{"formula": "monoclinic hafnium oxide", "case": "Sr(Hf), charge -1, spin 1/2, about C1 symmetry, nucleus: Hf with 7 O at 2.04 to 2.23 Å, 6.77 Å from the atom with the most spin", "xc": "DD-PBE0 on HSE06 geometries", "remark": "this charge is never the stable one; the isotropic part lacks core polarization", "A_iso(¹⁷⁷Hf) [MHz]": 2.18, "dipolar ¹⁷⁷Hf hyperfine coupling constant T (A∥ = a_iso + 2T) [MHz]": 0.24}